DFT results

* gas-phase oxidative-addition pathway from CuI + H$_2$O to CuH(OH)I: ωB97X-D3(BJ) Hirshfeld partial charge on the Cu atom of the first reactant 0.36 e, reacting O-H bond distance in reactant 2 0.96 Å, O–H Mayer bond order in the second reactant (reacting bond) 1.00, Hirshfeld charge at the O center of the second reactant -0.33 e